DFT results

| crystal | case | functional | remark | result |
|---|---|---|---|---|
| amorphous indium gallium oxide with an atomic In:Ga ratio of 2:1 | In atom (neighbours O at 2.06, 2.08, 2.11, 2.15 and 2.44 Å; nearest metal In at 3.26 Å; 5.48 Å from the defect) at an O vacancy holding one H (charge 0; as H on metal; the missing O was bonded to 2 In and 1 Ga; nearest metals Ga at 1.9 Å, In at 2.2 Å, In at 2.3 Å, In at 3.4 Å and In at 3.5 Å) | r²SCAN | not checked against measurements; a learned potential made the glass; this method's Ga and In couplings were 30 to 70% too small in two measured radicals; the isotropic part lacks core polarization; this form is never the stable one in HSE06 | isotropic ¹¹⁵In hyperfine coupling 74.9 MHz; principal ¹¹⁵In hyperfine value (smallest in size) 73.4 MHz; principal ¹¹⁵In hyperfine value (middle in size) 74.0 MHz; principal ¹¹⁵In hyperfine value (largest in size) 77.4 MHz |
| isolated neutral Ti–Zn atom pair | lowest-lying state found, unrestricted orbitals | scalar-relativistic r²SCAN | - | net number of unpaired spins (0.2 Å apart) 2; net number of unpaired spins (0.25 Å apart) 4; net number of unpaired spins (0.3 Å apart) 4; net number of unpaired spins (0.35 Å apart) 2; net number of unpaired spins (0.4 Å apart) 2; net number of unpaired spins (0.45 Å apart) 0.00 |